compound  symmetry  case  method  remark  result
(001)-oriented polar orthorhombic Hf0.5Zr0.5O2 (space group Pca2_1) between short-circuited (110)-oriented tungsten electrodes  -  8 cation planes thick, ordered alloy, bcc W strained to fit the film, abrupt single-domain model, polarization counted from cubic fluorite, with 1/2 O removed and 1/2 F added for each outermost cation at its top interface, at the bottom electrode  RPBE on r²SCAN+rVV10 geometries  the same calculation in r2SCAN+rVV10 missed its lab check; includes any change in the interface's bonding  change in electron Schottky barrier height on polarization reversal (P away from minus toward the electrode) -0.44 eV
CH3OH* dissociation to CH2OH* + H* on PF3/Ir(111) with 2.9 PF3 species/nm²  -  1.03 nm² cell  r²SCAN+rVV10//rev-vdW-DF2  the same calculation in rev-vdW-DF2 missed its lab check on clean surfaces' barriers; any barrier to entering the layer is left out  TS energy vs. gas-phase reactant -0.15 eV
orthorhombic silicon carbodiimide nitride  Aea2  point defect Pd_i  r²SCAN  the spin is unsure; a lower state may be missing  number of unpaired electrons per defect of charge +2 0.0; number of unpaired electrons per defect of charge +1 1; number of unpaired electrons per defect of charge 0 0.0; number of unpaired electrons per defect of charge -1 1; number of unpaired electrons per defect of charge -2 0.0; Pd site-projected magnetic moment inside the PAW augmentation sphere, defect charge +1 0.73 Bohr magnetons
the product complex of the gas-phase protolysis Ir(acac)(CO)2 + HBr → IrBr(CO)2 + Hacac  -  singlet; Hacac: acetylacetone (enol), acac: acetylacetonate  ωB97X-D3(BJ)  -  separation of the hydrogen and oxygen atoms between which the reaction forms a bond 0.99 angstrom; Mayer bond order of the H–O bond formed in the reaction 0.91
Rh(C2H4)2(acetylacetonato) complex on Rh(211) pre-dosed with 7.9 O per nm²  -  1.78 nm² cell, acac: acetylacetonate  r²SCAN+rVV10//rev-vdW-DF2  the same calculation in rev-vdW-DF2 missed its lab check on clean surfaces; the surface itself rearranges; the slab's lower magnetic state isn't used  adsorption energy E_ads (negative = bound) -2.04 eV
added Zr atom in a-SiN:H (H content 20 at.%)  -  charge 0, mean over cells  r²SCAN  the glass is a bond-switching model; a saddle is unconfirmed  Bader charge on the zirconium (Zr) atom at the migration transition state 2.21 e; net spin moment at the migration saddle point 0.0 Bohr magnetons; shortest interatomic distance to Zr at the migration transition state 1.83 angstrom; deformation energy of the glass at the diffusion transition state 12.14 eV
(101) surface of α-cristobalite SiO2 with 4.9 Q³ silanols/nm²  -  band of the bend of OH bonded to Si (mixed with the Si-O stretch of OH bonded to Si; motion of the slab's own bonds; one mode per cell) at the reacting site before the step O-SiMe3* + SiH(NMe2)3 → O-SiH(NMe2)2* + SiMe3(NMe2) (earlier: SiMe3(NMe2) binds at O-H and loses NMe2 as HNMe2), 1.6 nm² cell  GGA-PBEsol  not checked against measurements; rough, from few k-points  in-plane infrared intensity I_x + I_y per cell 82 km/mol
melt-quenched amorphous InGaZnO4 (quench rate 3 K/ps)  -  O atom (of a hydroxyl; neighbours Ga at 2.03 Å (which has 5 O), In at 2.26 Å (6 O), Zn at 2.38 Å (5 O); H at 0.968 Å; 0.97 Å from the defect) at interstitial H (charge +1; as a hydroxyl; nearest metals Ga at 2.5 Å, Zn at 2.7 Å, Zn at 2.7 Å, In at 2.8 Å and Zn at 2.8 Å), 1 eV broadening, energy scale calibrated to ZnO's measured peak  r²SCAN with half a core hole  not checked against measurements; a learned potential made the glass  O K-edge XANES peak height (absolute cross section, peak 1 of 4) 1.10 Mb; peak absorption cross section at the oxygen K edge (2nd peak out of 4) 1.10 Mb; O K-edge XANES peak cross-section (peak 3 of 4) 1.07 Mb; absolute height of the 4th of 4 oxygen K-edge XAS peaks 0.76 Mb
cadmium(II) telluride  -  point defect V_Cd, net spin 0 μB at charge 0 and 1 μB at charge -1  r²SCAN  the spin is unsure; one charge is never the lowest (negative U); this method missed its lab check  (0/1−) acceptor level above the valence band 0.12 eV; (0/1−) acceptor level below the conduction band 1.05 eV
aluminium nitride  -  Ti_Al-Li_Al pair, charge +1, spin 1, about C1 symmetry, nucleus: Al with 4 N at 1.87 to 1.90 Å, 3.18 Å from the atom with the most spin  DD-PBE0 on HSE06 geometries  the ground state is unsure; the isotropic part lacks core polarization  isotropic ²⁷Al HFCC -13.4 MHz; ²⁷Al anisotropic hyperfine constant b (A∥ = a + 2b) 0.54 MHz
aqueous AlCl2(H2O)-AsH2 + HBr reaction (Al–As cleavage, AlAs cluster model)  -  3 further explicit waters, etchant at 1 mol/L, its parts already together, direct path with no adduct  ωB97M-V/C-PCM//B3LYP-D4  this method missed its lab check; includes the metal's uptake of water; the metal may hold too few waters  ΔG(separated reactants → reactant complex) at 25 °C 6.9 kJ/mol; Gibbs energy at 25 °C of the hydrogen-transfer transition state TS1 with respect to the infinitely separated reactants 31.1 kJ/mol; relative Gibbs free energy of the intermediate at 25 °C (bond not yet cleaved, nothing new on the metal centre apart from water, separated reactants = 0) -87.6 kJ/mol; Gibbs energy of the second transition state relative to the separated reactants, Al–Br forms and Al–As breaks, 25 °C -51.1 kJ/mol; ΔG of the product complex vs. separated reactants (25 °C) -98.1 kJ/mol
H-saturated 4H-SiC(000-1) (one H on each topmost C) after 4.1 HCl/nm² of adsorption  -  reaction HCl(g) → HCl(surface, split or whole), 0.98 nm² cell  RPBE//r²SCAN+rVV10  r2SCAN+rVV10 missed its lab check on metals; a rebuilt layer, which a real surface needn't reach; on the hexagonally stacked one of this polytype's two terraces  avg. reaction energy, zero to current coverage -0.21 eV; average reaction energy from 3.1 per nm² to this coverage -0.07 eV